DFT results

Task: estimate the r²SCAN+SOC result for hexagonal BaGe$_2$Sn$_3$ in P6/mmm.
Answer: cell volume per atom 28.4 A^3/atom